[transition-state theory on rev-vdW-DF2//r2SCAN+rVV10 (no better than guessing on published processes)] clean ruthenium (0001) versus OH-terminated amorphous SiO2 (4.1 OH/nm²), initial uptake of tricarbonyl(trimethylenemethane)ruthenium after the inhibitor 1,3-dimethylimidazol-2-ylidene (100 Pa; a layer with a one-molecule gap in each cell wherever it stays, which leaves SiO2 with none), precursor pressure at the surface 10 Pa (remark: this method missed its lab check on sticking probabilities; first steps on ideal surfaces, not a film's selectivity; one patch of a glass that a learned potential made; the reference surface relaxed to a lower form; the slab has a lower form; this approach missed its lab check on selectivity; uptake on Ru(0001) is rough; uptake on SiO2 may be too high): log10[uptake rate on Ru(0001) / uptake rate on SiO2] at 150 °C = -0.4